{"compound": "SiO2(101) (α-cristobalite, OSiMe3: 2.4 nm⁻², OH: 2.4 nm⁻²)", "system": "O atom (in a molecule with no bond to the surface; bonded to C and Si; one of 3 alike) of intact adsorbed (3-aminopropyl)triethoxysilane, adsorbate coverage of 0.61 per nm²", "method": "r2SCAN ΔSCF on r2SCAN+rVV10 geometries", "remark": "its lab check passed, but had no case like this; one of several forms of this termination", "O 1s core-level binding energy (CLBE, from the surface's pre-adsorption vacuum level, aligned to one measured peak) [eV]": 537.00, "O 1s BE shift from the substrate signal [eV]": -0.26, "O 1s CLS in the initial-state approximation, relative to the substrate peak [eV]": -0.26, "final-state component of the O 1s CLS (referenced to the substrate line) [eV]": 0.00}